First-principles data

When the (110) surface of Ca6GaSbO2 in Fm-3m is calculated with r2SCAN, the surface energy per unit area is 0.80 J/m2. When a (101) slab of barium silver germanide BaAg2Ge2 in I4/mmm, #139 is calculated with r2SCAN, the surface energy per unit area is 0.79 J/m2. We ran r²SCAN+rVV10 on the (201) surface of demicheleite-(Cl) (BiSCl) in Pnma and found that its surface energy per unit area is 0.30 J/m2. We ran PBE on a (221) slab of intermetallic BaAu in Pm-3m, #221 and found that its surface energy per unit area is 0.42 J/m2.